Simulation summary

## second transition state in the aqueous cleavage of the Si-As bond of SiH2(OH)-AsH2 (a cluster model of arsenic-doped silicon) by HF2⁻ with NH4⁺, 3 further explicit waters, etchant at 1 mol/L, its parts already together, associative path; at this point: Si-As breaks and H transfer
ωB97M-V/SMD//B3LYP-D4 results
Si-As WBO (bond to leaving group): 0.39
IAO net charge q(Si) of the central atom: 1.31 e
partial charge on the leaving arsenic from intrinsic atomic orbital analysis: -0.25 e

## second transition state in the aqueous cleavage of the Si-As bond of SiH2(OH)-AsH2 (a cluster model of arsenic-doped silicon) by HF with H3O⁺, 3 further explicit waters, etchant at 1 mol/L, its parts already together, associative path; at this point: H transfer
ωB97M-V/SMD//B3LYP-D4 results
Si-As WBO (bond to leaving group): 0.86
IAO net charge q(Si) of the central atom: 1.07 e
partial charge on the leaving arsenic from intrinsic atomic orbital analysis: 0.20 e